According to TASK, rhombohedral CdPb$_3$S$_2$Se$_2$ (R3m, rhombohedral) ((11$\bar{2}$0)-plane biaxial strain: -0.75%) has a hole effective mass m$_h$* harmonically averaged over directions of 0.326 mₑ. According to r²SCAN, RbInI4O12 (C2) (remark: doubtful) has a hole effective mass m$_h$* harmonically averaged over directions of 3.023 mₑ. According to GGA-PBEsol, Pb2Zn2S3Te (Amm2) (remark: doubtful: the gap is so narrow that the bands may be inverted) has a hole effective mass m$_h$* harmonically averaged over directions of 0.483 mₑ. According to DFT-LDA, tetragonal calcium thioaluminate (CaAl$_2$S$_4$) (I422, tetragonal) (remark: doubtful) has a hole effective mass m$_h$* harmonically averaged over directions of 1.080 mₑ. According to HSE, tetragonal ordered BaZr$_{0.5}$Ti$_{0.5}$N$_2$ (P4mm, tetragonal) (remark: doubtful) has a hole effective mass m$_h$* harmonically averaged over directions of 0.561 mₑ. According to LMBJ, alpha-magnesium sesquicarbide ((001)-plane biaxial strain: +2%) (remark: doubtful) has a hole effective mass m$_h$* harmonically averaged over directions of 1.374 mₑ. According to DFT-LDA, BaB2O3F2 (P31m) (on the lattice of PbB2O3F2) has a hole effective mass m$_h$* harmonically averaged over directions of 1.892 mₑ. According to SG4, gamma-tellurium dioxide ([001] axis strained uniaxially by +1%) has a hole effective mass m$_h$* harmonically averaged over directions of 3.462 mₑ, a median of the optical transition energies of 5.989 eV, a ΔE vs. the undeformed cell of 0.065 meV/atom and a uniaxial stress (tension positive) of 0.359 GPa. According to r²SCAN, triclinic Mo$_2$MgCaN$_6$ (P1, triclinic) (under biaxial strain of +2% in the (010) plane, other dimensions fixed) has a hole effective mass m$_h$* harmonically averaged over directions of 1.163 mₑ, a ΔE vs. the undeformed cell of 7.550 meV/atom and a mean in-plane stress (negative in compression) of 4.537 GPa. At the r2SCAN+D3(BJ) level, monoclinic C$_2$H$_{10}$N$_2$OS$_3$W (P2$_1$/c, monoclinic) (remark: doubtful) shows a hole effective mass m$_h$* harmonically averaged over directions of 3.104 mₑ. At the rVV10 level, CS2 (P42/mnm) (at 0.5 GPa) (remark: doubtful) shows a hole effective mass m$_h$* harmonically averaged over directions of 0.897 mₑ. At the rSCAN level, rhombohedral GeZrO$_3$ (R3m, rhombohedral) shows a hole effective mass m$_h$* harmonically averaged over directions of 1.533 mₑ.